Simulation summary

compound & space group & system & theory & separation of the neighboring niobium atoms pulled apart most when sheared to 0% strain [angstrom] & separation of the neighboring niobium atoms pulled apart most when sheared to 1.4% strain [angstrom] \\
\hline
Nb (columbium) & #229 & under (110)[1-11] shear, all other stress components relaxed & DFT (r2SCAN) & 2.861 & 2.881 \\